Computed values

When Ga$_{3}$In$_{3}$Sb$_{2}$As$_{4}$(010) in Cm (6.4 Å slab) is calculated with DFT-r2SCAN, the IP is 4.76 eV.
We ran DFT (LDA) on AlGa$_{3}$N$_{2}$P$_{2}$(010) in Cm (3.5 Å slab) and found that its IP is 5.95 eV.
We ran LAK on a sheet of Sb2Te3 in R-3m (2 layers) and found that its IP is 4.47 eV.
When the (11-20) surface of alpha-GeTe in R3m (8.3 Å film) is calculated with DFT-PBEsol, the IP is 4.61 eV.